A neutral O vacancy (next to 4 In) in In3AlO6 [P-6m2] (30-atom cell, from the pure elements) was studied in HSE06 (remark: doubtful: it includes the strain energy of another functional's geometry), where its E_form equals 3.71 eV.

The O(F) defect in platinum silver fluoride PtAgF6 [P-31c] (x_O = 8.33%) was studied in r²SCAN+SOC, where its DOS within ~0.4 eV of EF equals 0.578 states/eV per atom.

Sc2C3N6 [C2/m] was studied in PBEsol, where its ΔEf equals -0.75 eV atom⁻¹.

the intermetallic VMoRu(100) surface [P4/nmm] (t_film = 4.5 Å) was studied in BEEF-vdW, where its net spin moment equals 0.34 μB/atom.

Mg substituting for Ga (next to 4 Sb) in Ga3AlAsSb3 [Pmm2] (1 in 12) was studied in r²SCAN, where its lattice constant a equals 4.263 angstrom, its unit cell dimension b equals 8.548 angstrom, its lattice constant c equals 6.049 angstrom, its average of the 4 shortest interatomic distances from the doping site equals 2.728 angstrom and its relative change in volume per atom equals 0.881 %.

The Fe(Ni) defect in intermetallic BaNiGa2 [Cmcm] (1/8 substitution) was studied in PBEsol, where its substitution energy equals 1.12 eV.

Within SOGGA, the intermetallic TiTaMo2(001) surface [Cmcm] (t_film = 9.0 Å) is found to have a DOS within ~0.2 eV of EF of 1.016 states/eV per atom.

Within PBEsol, the (001) facet of lanthanum antimonide La2Sb [Pnma] (t_film = 10.5 Å) is found to have a workfunction of 2.84 eV.

Within PBEsol+DMFT, the Cd(Fe) defect in cubic BaFeO3 [Pm-3m] (1/7 substitution) is found to have a largest lasting magnetic moment of any d shell in the paramagnetic regime of 3.474 μB and a largest instantaneous d-shell moment m_inst of 3.665 μB.

Within SevenNet-l3i5+D3(BJ) (machine-learned potential), the V(Rb)⁰ defect in rubidium palladium selenide Rb2PdSe2 [Immm] (35-atom host supercell, chemical potentials taken from the elemental phases) is found to have an E_form of 2.19 eV.

Mg substituting for Sc (next to 12 Al, 1 Hf and 3 Sc) in Sc3HfAl8 [R3m] (1 in 12) was studied in SevenNet-l3i5 (machine-learned potential), where its substitution energy equals 1.20 eV.

The Zn(Al) defect in intermetallic BaSrPdAl [R3m] (1/7 substitution) was studied in r²SCAN+rVV10, where its substitution energy equals 0.06 eV.